Simulation summary

Task: estimate the PBEsol ΔSCF on r2SCAN+rVV10 geometries result for a C atom (in a molecule with no bond to the surface; bonded to 3 H and C; one of 2 alike) of intact adsorbed iPrOH on α-cristobalite SiO2(101) with OSiMe3 and OH coverages of 2.4 and 2.4 nm⁻² (at a coverage of 0.61/nm²) (remark: its lab check passed, but had no case like this; one of several forms of this termination).
Answer: C 1s binding energy (referenced to the vacuum level of the adsorbate-free surface, calibrated to one measured line) 289.67 eV